Computed values

Ta4W5 (space group P-3m1), (10-10) surface, 3.9 Å film by EAM (force field) → surface energy 2.72 J/m2
RhCaN (110) (space group P4/mmm), 7.5 Å film by r2SCAN+SOC → surface energy 0.85 J/m2
Fe$_{4}$YSi$_{2}$ (100) (space group P4$_{2}$/mnm), 7.0 Å film by r2SCAN meta-GGA (remark: doubtful) → surface energy 2.18 J/m2
Mg2SiO4 (space group Fddd), (001) surface, 13.5 Å film by r2SCAN meta-GGA → surface energy 1.27 J/m2
Ta$_{3}$HfSi$_{2}$ (110) (space group Fmm2), 6.6 Å film by r2SCAN+SOC (remark: doubtful: it includes the strain energy of another functional's geometry) → surface energy 2.62 J/m2
Zr4CuC2N (space group R-3m), (11-20) surface, 4.9 Å film by r2SCAN meta-GGA → surface energy 2.56 J/m2
SnPtTe (100) (space group Pca2$_{1}$), 6.5 Å film by HSEsol (remark: doubtful: it includes the strain energy of another functional's geometry) → surface energy 0.80 J/m2
ZnMg$_{2}$S$_{2}$Se (110) (space group Cmc2$_{1}$), 6.0 Å film by r2SCAN+D3(BJ)-ATM+SOC (remark: doubtful: it includes the strain energy of another functional's geometry) → surface energy 0.63 J/m2